Simulation summary

At the BEEF-vdW level, CaPbSr2Te4 in P2/m (ε_[001] = +1.5%, uniaxial) shows an energy difference ΔE with respect to the unstrained lattice of 1.095 meV per atom and a tension-positive uniaxial stress of 0.649 GPa.
According to PET-MAD-S 1.6 (machine-learned potential), BaYSe2F in P4/mmm (-1% biaxial strain in the (001) plane) has an energy difference ΔE with respect to the unstrained lattice of 2.617 meV per atom and an average in-plane normal stress (+ tensile, − compressive) of -1.560 GPa.